First-principles data

AlMoWNi (F4̄3m) by r²SCAN (remark: doubtful: a missing or small moment may come from starting with too little spin, or none) → ΔHf 0.1 eV per atom
AlCu₂Ru (P3̄m1) by r²SCAN → ΔHf 0.1 eV per atom
InGa2PBi2 (I-4m2) by PET-OMat-S (machine-learned potential) → ΔHf 0.0 eV per atom
KBiS2 (R-3m) by r2SCAN+D4 (remark: doubtful: it includes the strain energy of another functional's geometry) → ΔHf -1.0 eV per atom
Ru₂LaSi₂ (I4/mmm) by LAK (remark: doubtful: it includes the strain energy of another functional's geometry) → ΔHf -0.9 eV per atom
PbAg2S2 (P-3m1) by PBEsol → ΔHf -0.2 eV per atom
SbAl3As4 (P-43m) by PBEsol → ΔHf -0.1 eV per atom
HfZr₂N₃ (P3̄m1) by r²SCAN → ΔHf -1.9 eV per atom